| Compound | Functional | Remark | Bond cleavage energy at 0 K [eV] |
|---|---|---|---|
| gas-phase dissociation RhCp(CO)(NMe3) → Rh(CO)(NMe3) + Cp | PBE0-D3(BJ)//ωB97X-D3(BJ) | not checked against measurements | 2.96 |